transition-state theory on r2SCAN+rVV10 (no better than guessing on published processes) run on bare Ru(0001) versus methylated amorphous SiO2 (a model of SiOCH), with 2.8 Si-CH3 and 1.4 OH per nm², initial uptake of RuO4 after the inhibitor 3-hexyne (100 Pa; a layer with a one-molecule gap in each cell wherever it stays), precursor at 10 Pa (remark: this method missed its lab check on sticking probabilities; first steps on ideal surfaces, not a film's selectivity; one patch of a glass that a learned potential made; the slab may have a lower form; this approach missed its lab check on selectivity; uptake on Ru(0001) may be too high; uptake on SiOCH may be too low) finished: lg of the substrate-to-substrate uptake rate ratio, Ru(0001) divided by SiOCH, T = 150 °C = 13.2, lg of the substrate-to-substrate uptake rate ratio, Ru(0001) divided by SiOCH, T = 250 °C = 11.5, lg of the substrate-to-substrate uptake rate ratio, Ru(0001) divided by SiOCH, T = 350 °C = 10.2